First-principles data

Task: estimate the DFT (r2SCAN) result for cubic Ge13Si4 (space group Fd-3m) (without spin polarization).
Answer: formation energy 0.06 eV per atom